Relaxed structures from a DFT study of CdTe (F-43m); in hydrostatic tension

They can include metastable forms, forms that only their symmetry keeps from distorting, and reference structures, such as a clean host or a free molecule. Many lattices were held, and may come from another functional.

The crystal (CdTe), relaxed in r2SCAN with its hydrostatic tensile strain held at 0.8%:
{"group": "F-43m", "cell": {"a": 6.606}, "sites": [["Cd", "4a", 0, 0, 0], ["Te", "4d", 0.25, 0.25, 0.75]]}

The crystal (CdTe), relaxed in r2SCAN with its hydrostatic tensile strain held at 2%:
{"group": "F-43m", "cell": {"a": 6.685}, "sites": [["Cd", "4a", 0, 0, 0], ["Te", "4d", 0.25, 0.25, 0.75]]}

The crystal (CdTe), relaxed in r2SCAN with its hydrostatic tensile strain held at 4%:
{"group": "F-43m", "cell": {"a": 6.816}, "sites": [["Cd", "4a", 0, 0, 0], ["Te", "4d", 0.25, 0.25, 0.75]]}

The crystal (CdTe), relaxed in r2SCAN with its hydrostatic tensile strain held at 6%:
{"group": "F-43m", "cell": {"a": 6.947}, "sites": [["Cd", "4a", 0, 0, 0], ["Te", "4d", 0.25, 0.25, 0.75]]}

The crystal (CdTe), relaxed in r2SCAN with its hydrostatic tensile strain held at 8%:
{"group": "F-43m", "cell": {"a": 7.078}, "sites": [["Cd", "4a", 0, 0, 0], ["Te", "4d", 0.25, 0.25, 0.75]]}

The crystal (CdTe), relaxed in r2SCAN with its hydrostatic tensile strain held at 10%:
{"group": "F-43m", "cell": {"a": 7.209}, "sites": [["Cd", "4a", 0, 0, 0], ["Te", "4d", 0.25, 0.25, 0.75]]}

The crystal (CdTe), relaxed in r2SCAN with its hydrostatic tensile strain held at 12%:
{"group": "F-43m", "cell": {"a": 7.34}, "sites": [["Cd", "4a", 0, 0, 0], ["Te", "4d", 0.25, 0.25, 0.75]]}

The crystal (CdTe), relaxed in r2SCAN with its hydrostatic tensile strain held at 14%:
{"group": "F-43m", "cell": {"a": 7.471}, "sites": [["Cd", "4a", 0, 0, 0], ["Te", "4d", 0.25, 0.25, 0.75]]}

The crystal (CdTe), relaxed in r2SCAN with its hydrostatic tensile strain held at 16%:
{"group": "F-43m", "cell": {"a": 7.602}, "sites": [["Cd", "4a", 0, 0, 0], ["Te", "4d", 0.25, 0.25, 0.75]]}

The crystal (CdTe), relaxed in r2SCAN with its hydrostatic tensile strain held at 18%:
{"group": "F-43m", "cell": {"a": 7.733}, "sites": [["Cd", "4a", 0, 0, 0], ["Te", "4d", 0.25, 0.25, 0.75]]}

The crystal (CdTe), relaxed in r2SCAN with its hydrostatic tensile strain held at 20%:
{"group": "F-43m", "cell": {"a": 7.864}, "sites": [["Cd", "4a", 0, 0, 0], ["Te", "4d", 0.25, 0.25, 0.75]]}

The crystal (CdTe), relaxed in PBEsol with its hydrostatic tensile strain held at 0.8%:
{"group": "F-43m", "cell": {"a": 6.541}, "sites": [["Cd", "4a", 0, 0, 0], ["Te", "4d", 0.25, 0.25, 0.75]]}

The crystal (CdTe), relaxed in PBEsol with its hydrostatic tensile strain held at 2%:
{"group": "F-43m", "cell": {"a": 6.619}, "sites": [["Cd", "4a", 0, 0, 0], ["Te", "4d", 0.25, 0.25, 0.75]]}

The crystal (CdTe), relaxed in PBEsol with its hydrostatic tensile strain held at 4%:
{"group": "F-43m", "cell": {"a": 6.748}, "sites": [["Cd", "4a", 0, 0, 0], ["Te", "4d", 0.25, 0.25, 0.75]]}

The crystal (CdTe), relaxed in PBEsol with its hydrostatic tensile strain held at 6%:
{"group": "F-43m", "cell": {"a": 6.878}, "sites": [["Cd", "4a", 0, 0, 0], ["Te", "4d", 0.25, 0.25, 0.75]]}

The crystal (CdTe), relaxed in PBEsol with its hydrostatic tensile strain held at 8%:
{"group": "F-43m", "cell": {"a": 7.008}, "sites": [["Cd", "4a", 0, 0, 0], ["Te", "4d", 0.25, 0.25, 0.75]]}

The crystal (CdTe), relaxed in PBEsol with its hydrostatic tensile strain held at 10%:
{"group": "F-43m", "cell": {"a": 7.138}, "sites": [["Cd", "4a", 0, 0, 0], ["Te", "4d", 0.25, 0.25, 0.75]]}

The crystal (CdTe), relaxed in PBEsol with its hydrostatic tensile strain held at 12%:
{"group": "F-43m", "cell": {"a": 7.268}, "sites": [["Cd", "4a", 0, 0, 0], ["Te", "4d", 0.25, 0.25, 0.75]]}

The crystal (CdTe), relaxed in PBEsol with its hydrostatic tensile strain held at 14%:
{"group": "F-43m", "cell": {"a": 7.397}, "sites": [["Cd", "4a", 0, 0, 0], ["Te", "4d", 0.25, 0.25, 0.75]]}

The crystal (CdTe), relaxed in PBEsol with its hydrostatic tensile strain held at 16%:
{"group": "F-43m", "cell": {"a": 7.527}, "sites": [["Cd", "4a", 0, 0, 0], ["Te", "4d", 0.25, 0.25, 0.75]]}

The crystal (CdTe), relaxed in PBEsol with its hydrostatic tensile strain held at 18%:
{"group": "F-43m", "cell": {"a": 7.657}, "sites": [["Cd", "4a", 0, 0, 0], ["Te", "4d", 0.25, 0.25, 0.75]]}

The crystal (CdTe), relaxed in RPBE with its hydrostatic tensile strain held at 0.8%:
{"group": "F-43m", "cell": {"a": 6.771}, "sites": [["Cd", "4a", 0, 0, 0], ["Te", "4d", 0.25, 0.25, 0.75]]}

The crystal (CdTe), relaxed in RPBE with its hydrostatic tensile strain held at 2%:
{"group": "F-43m", "cell": {"a": 6.851}, "sites": [["Cd", "4a", 0, 0, 0], ["Te", "4d", 0.25, 0.25, 0.75]]}

The crystal (CdTe), relaxed in RPBE with its hydrostatic tensile strain held at 4%:
{"group": "F-43m", "cell": {"a": 6.985}, "sites": [["Cd", "4a", 0, 0, 0], ["Te", "4d", 0.25, 0.25, 0.75]]}

The crystal (CdTe), relaxed in RPBE with its hydrostatic tensile strain held at 6%:
{"group": "F-43m", "cell": {"a": 7.12}, "sites": [["Cd", "4a", 0, 0, 0], ["Te", "4d", 0.25, 0.25, 0.75]]}

The crystal (CdTe), relaxed in RPBE with its hydrostatic tensile strain held at 8%:
{"group": "F-43m", "cell": {"a": 7.254}, "sites": [["Cd", "4a", 0, 0, 0], ["Te", "4d", 0.25, 0.25, 0.75]]}

The crystal (CdTe), relaxed in RPBE with its hydrostatic tensile strain held at 10%:
{"group": "F-43m", "cell": {"a": 7.388}, "sites": [["Cd", "4a", 0, 0, 0], ["Te", "4d", 0.25, 0.25, 0.75]]}

The crystal (CdTe), relaxed in RPBE with its hydrostatic tensile strain held at 12%:
{"group": "F-43m", "cell": {"a": 7.523}, "sites": [["Cd", "4a", 0, 0, 0], ["Te", "4d", 0.25, 0.25, 0.75]]}

The crystal (CdTe), relaxed in RPBE with its hydrostatic tensile strain held at 14%:
{"group": "F-43m", "cell": {"a": 7.657}, "sites": [["Cd", "4a", 0, 0, 0], ["Te", "4d", 0.25, 0.25, 0.75]]}

The crystal (CdTe), relaxed in RPBE with its hydrostatic tensile strain held at 16%:
{"group": "F-43m", "cell": {"a": 7.791}, "sites": [["Cd", "4a", 0, 0, 0], ["Te", "4d", 0.25, 0.25, 0.75]]}

The crystal (CdTe), relaxed in RPBE with its hydrostatic tensile strain held at 18%:
{"group": "F-43m", "cell": {"a": 7.926}, "sites": [["Cd", "4a", 0, 0, 0], ["Te", "4d", 0.25, 0.25, 0.75]]}
